Simulation summary

* a-InGaZnO$_{4}$, Zn atom (bonded to 4 O at 1.88 to 2.01 Å), pristine, quenched model 2: LAK on r2SCAN geometries (remark: such values missed their lab check; a learned potential made the glass) ⁶⁷Zn NMR quadrupolar coupling parameter C_Q 20.0 MHz